First-principles data

Si dangling bond (backed by one Ge, one O and one Si) with Sb in place of the Si near the interface of SiO2 on Si0.5Ge0.5(001) strained to Si, 0.7 angstroms inside the Si0.5Ge0.5 from interface 2 / HISS (remark: one site in one model; not checked against measurements) / passivation reaction energy (negative if exothermic) exchanging atoms with rhombohedral Sb and Si (Fermi level at mid-gap of Si0.5Ge0.5) 0.37 eV